rev-vdW-DF2 predicts that decomposition of SiHCl3* to SiCl3* + H* on Ru/Si-terminated RuSi(110) in the CsCl structure type, preloaded with 14.4 Si/nm² (simulation cell of 0.97 nm² in the surface plane) has a Si-H distance in the transition state (breaking bond) of 1.60 Å, a magnitude of the transition state's imaginary frequency (rigid slab) of 86 cm-1, a net Bader charge on the adsorbate in the transition state of -0.38 e and a zero-point correction to the forward barrier of -0.08 eV.